According to PBE+D3, an Ag dopant on a Sn site (Ag_Sn) (site 2 of 2) in Cu2Cd3Sn3O8 in C2, no. 5 (1 in 6) (remark: doubtful: it includes the strain energy of another functional's geometry) has a substitutional energy of 1.3 eV. At the PBE level, Ti2VPt in Fm-3m, no. 225 shows a density of states within about 0.4 eV of the Fermi energy of 0.911 states/eV per atom, a spin polarisation near the Fermi level of -38.75 % and a largest local magnetic moment (spin contribution) of 0.899 μB. According to HSE06, the (010) YSc2AlN4 surface in Cm, no. 8 (6.3 Å film) has an E_vac − E_VBM of 4.2 eV. According to PBE+D3(BJ), a sheet of Sn4S5Se3 in Pm (2 layers) has an average nearest-neighbour interatomic distance of 2.614 Å, a thickness d from the bottommost to the topmost atom of 9.220 Å and a mean interlayer distance of 5.921 Å. According to PBE, SnGe in F-43m has an a-axis length of 6.206 Å, a density of 5.318 g/cm^3, an average nearest-neighbour interatomic distance of 2.687 Å and a closest contact distance among atoms other than hydrogen of 2.687 Å. According to HSE06, the (110) gamma-CuBr surface (10.1 Å film) has an E_vac − E_VBM of 6.2 eV. According to PBEsol, the (001) FeB surface in Cmcm, no. 63 (5.9 Å film) has an average nearest-neighbour interatomic distance of 1.918 Å, a film thickness (nucleus to nucleus) of 4.354 Å and a shortest interatomic contact of 1.774 Å. According to PBEsol, AlIn2Ga3P6 in Cm, no. 8 has a hole effective mass (harmonic mean over directions) of 0.223 mₑ and an energy of mixing ΔE_mix (reference states: InGaP2 and AlGaP2, both in space group Cm) of 0.908 meV per atom. According to PBEsol, the (11-20) surface of InGaS3 in R3c (9.5 Å film) has an E_vac − E_VBM of 6.5 eV. At the CHGNet 0.3.0 (machine-learned potential) level, the (101) surface of CuO in P42/mmc (5.0 Å film) shows a γ_surf of 0.4 J/m². According to PW91, Y2Hf2Zr3Ti in Fmm2, no. 42 has a calculated band gap of 0.0 eV. Experiment gives CaHg (Pm-3m) a band gap of 0 eV (B2 (CsCl type), a metal, no gap). At the PBEsol level, CsCl-type CaHg in Pm-3m shows a calculated band gap of 0.0 eV.